DFT results

We ran PBE on PdAuSn8 (C222) (-3% biaxial strain in the (100) plane) and found that its average in-plane stress (tensile positive) is -3.026 GPa.
When HfSrO₃ (Pnma, No. 62) ((001) biaxial strain, ε = +3.6%) is calculated with PBEsol, the average in-plane stress (tensile positive) is 9.547 GPa.